DFT results

crystal; system; theory; remark; reaction energy for uptake of the ligand [eV]
(11-20)-oriented α-AlF3; reaction Al(C2H5)* + F* + C2H6(g) → Al(C2H5)2* + HF(g) at a top Al atom (originally bonded to 5 F), simulation cell with a 1.39 nm² cross-section parallel to the surface; ωB97M-V//r²SCAN+rVV10; "not checked against measurements; a state may be metastable"; 3.35
fluorine-terminated m-ZrO2(-111) with a F surface density of 18.0 nm⁻²; "reaction Zr(OCH3)* + F* + Si(CH3)3(OCH3)(g) → Zr(OCH3)2* + SiF(CH3)3(g) at a top Zr atom (originally bonded to 6 F; already out on the surface, 6.4 Å from its lattice site), 1.33 nm² supercell with the surface rebuilt"; ωB97M-V//r²SCAN+rVV10; "not checked against measurements; includes a rearrangement of the surface; the surface has many rebuilt forms, and lower ones may exist; the surface is metastable, as it has a lower form"; -0.61